{"compound": "Mn-doped Σ11(332)[1-10] symmetric tilt grain boundary in bcc Mo", "system": "on Mo sites, solute coverage 4.3 atoms/nm²", "method": "LDA + Landauer transport", "remark": "the same calculation in r2SCAN missed its lab check on pure metals' clean boundaries; what a magnetic solute adds depends strongly on the functional; the functionals differ on the solute's moment; may not be converged; its magnetic state is unsure", "ΔRA relative to the clean boundary [fΩ m²]": -0.085, "Sharvin-corrected specific resistance [fΩ m²]": 0.784, "⟨R⟩, average electron reflection probability [%]": 49.7, "Landauer–Büttiker conductance per unit area [×10¹⁵ S/m²]": 0.6342}
{"compound": "a-HfO2/a-InGa3Zn2O8 stack", "system": "In atom (bonded to 5 O at 2.04 to 2.34 Å; 2.9 Å from the defect's centre; 3.6 Å into the amorphous InGa3Zn2O8 from the interface) at C on O's site with added H (charge +7; 2.9 Å into the amorphous InGa3Zn2O8 from the interface) in a stack", "method": "HSE06 ΔSCF", "remark": "atoms' shifts narrowly missed their lab check; one small model of the interface; includes a wider rearrangement of the stack; an unsure alignment; atoms move off their sites", "In 3d chemical shift from the average binding energy in the bulk-like region of the amorphous InGa3Zn2O8 in the absence of the defect [eV]": 0.73}
{"compound": "amorphous In-Ga-Zn oxide (In:Ga:Zn = 10:1:1)", "system": "O atom (of a hydroxyl; neighbours In at 2.23 Å (which has 6 O), In at 2.26 Å (6 O), In at 2.48 Å (6 O); H at 0.977 Å; 0.98 Å from the defect) at interstitial H (charge -1; as a hydroxyl; nearest metals In at 2.4 Å, In at 2.7 Å, In at 2.8 Å, Ga at 2.9 Å and In at 3.4 Å)", "method": "HSE06 on r2SCAN geometries", "remark": "such values missed their lab check; a learned potential made the glass; the structure isn't a minimum in HSE06; it may ionize in a larger cell; metals trap two of the electrons, and in HSE06 such forms are almost never as stable as charge +1; includes a lasting rearrangement of the glass", "nuclear quadrupole coupling constant C_Q of ¹⁷O [MHz]": -4.91, "asymmetry parameter η of the electric field gradient tensor": 0.75}
{"compound": "Ru(0001) covered by a quarter monolayer of hcp-hollow O in a (2×2) structure", "system": "band of the C-H stretch of CH bonded to two C and Pt (4 modes per cell) at the reacting site after the step Pt(MeCp)Me3 → C9H15Pt* + H* (Pt(MeCp)Me3 dissociates at a C-H bond of the ring's methyl), in-plane cell area of 1.0 nm²", "method": "rev-vdW-DF2", "remark": "the product may have lower forms", "mean bond distance of the stretching bonds [Å]": 1.089}